Simulation summary

Compound, Space group, Method, Cell volume per atom [Å³ per atom]
LaPt4Zn intermetallic, #187, DFT-r2SCAN, 18.5
Rh12ZnB6 (rhodium zinc boride), #204, DFT-r2SCAN, 11.4
Sr3Cu4Zn2 intermetallic, #12, DFT-r2SCAN, 23.1
Cs2Ni2PtSe4 (cesium nickel platinum selenide), #69, r2SCAN+rVV10, 26.5